{"compound": "gaseous PCl2(NEt2)", "system": "name: dichloro(diethylamino)phosphine", "method": "G0W0@ωB97X-D3(BJ)//ωB97X-D3(BJ)", "remark": "not checked against measurements", "EB of occupied level 16 (numbered from the HOMO, degenerate levels grouped) [eV]": 20.6, "EB of occupied level 17 (numbered from the HOMO, degenerate levels grouped) [eV]": 21.4, "EB of occupied level 18 (numbered from the HOMO, degenerate levels grouped) [eV]": 23.7, "EB of occupied level 19 (numbered from the HOMO, degenerate levels grouped) [eV]": 24.6, "EB of occupied level 20 (numbered from the HOMO, degenerate levels grouped) [eV]": 24.9, "EB of occupied level 21 (numbered from the HOMO, degenerate levels grouped) [eV]": 25.9}